crystal & case & functional & remark & gallium-71 quadrupolar coupling C_Q [MHz] \\
\hline
amorphous InGaZnO4 (cooled at 270 K/ps) & Ga atom (bonded to 4 O at 1.81 to 1.90 Å), defect-free, quenched sample 8 & r²SCAN with semicore states & such values missed their lab check; a learned potential made the glass & -12.8 \\